DFT results

the N(CH₃)₃ adsorbate on Rh(111) was studied in optB88-vdW//rev-vdW-DF2 (remark: the same calculation in rev-vdW-DF2 missed its lab check), where its adsorption energy (negative if bound) equals -1.40 eV and its formation energy (against CH4(g), NH3(g) and H2(g)) equals 1.21 eV.